r2SCAN+rVV10 gives UPm₂Rb₂S₆ (space group #12) (remark: 4f levels left out) a calculated band gap including spin-orbit coupling of 0.83 eV.

r2SCAN+SOC predicts that AlCo₃Fe₂ (space group #65) has a magneto-crystalline anisotropy energy density K_MCA of 0.12 MJ/m³, a magneto-crystalline anisotropy energy E_MCA of 0.011 meV per magnetic atom, a μ₀H_a of 0.18 T, a magnetic hardness parameter of 0.23 and a theoretical maximum energy product of 223 kJ/m³.

r2SCAN gives the 193Ir Mössbauer effect in IrK₄O₆ (space group #167) an electric quadrupole splitting at the iridium nucleus of 3.41 mm/s, a Vzz(Ir) of 22.1 ×10²¹ V/m² and a (Vxx − Vyy)/Vzz at the Ir site of 0.08.

r2SCAN+U gives PdCoMgO₄ (space group #74) a square root of the a-axis mean-square displacement of Pd at 298 K of 0.058 Å, a root-mean-square displacement of palladium atoms along b at 298 K of 0.053 Å, an rms thermal displacement of Pd atoms parallel to c at 298 K of 0.058 Å, a square root of the a-axis mean-square displacement of O at 298 K of 0.077 Å, a root-mean-square displacement of oxygen atoms along b at 298 K of 0.072 Å and an rms thermal displacement of O atoms parallel to c at 298 K of 0.077 Å.

r2SCAN+rVV10 with HSE06 band edges gives BiF₃(101) [Pnma] with a PtSi(101) [Pnma] overlayer (remark: this method failed a lab check: a barrier's change between two metals on one substrate) an electron barrier height of 1.57 eV.

r2SCAN predicts that MnMo₄Nb₅ (space group #123) (remark: With all its spins parallel, the crystal lies 18 meV per spin above this order in r2SCAN, which is far more than in the model. So its spins don't follow the model, and none of these values can be relied on) has a molecular-field ordering temperature of 1240 K and a Weiss temperature θW of 1240 K.

r2SCAN with HSE06 band edges predicts that Gd incorporated on the Mg sublattice in Mg₃BN₃ (space group #194) (2b position, fractional coordinates 0, 0, 0.25) (remark: 4f levels left out) has a (1+/0) CTL above the VBM of 2.46 eV.

r2SCAN+rVV10 with HSE06 band edges gives Bi₂O₂Se(103) [I4/mmm] on Sr₂Nb₂O₇(010) [Cmc2₁] (remark: this method missed its lab check) a band offset CBM(film) − CBM(substrate) of -0.87 eV.

r2SCAN predicts that Co8IrS8 (space group Fm-3m) (remark: The state that began with all its spins parallel has lost its moments, and lies 1.9 meV per spin above this order in r2SCAN, which is far less than parallel spins do in the model. So its spins don't follow the model, and none of these values can be relied on) has a mean atomic spin moment of cobalt including its induced spin density of 0.38 μ_B.

r2SCAN+SOC gives FeSc₂ (space group #139) a μ_orb of Fe (spins ∥ [1 −1 0]) of 0.011 μ_B and a mL(Fe) with spins along the c direction of 0.007 μ_B.

r2SCAN gives Sn₃In₈ (space group #12) a hull distance of 75 meV/atom.

HSE06+SOC predicts that electrons in MgHg2Cd2Se5 (space group I-4m2) has a thermoelectric power (TEP) at 600 K with doping of 1e+20 per cubic centimetre of -38 uV/K.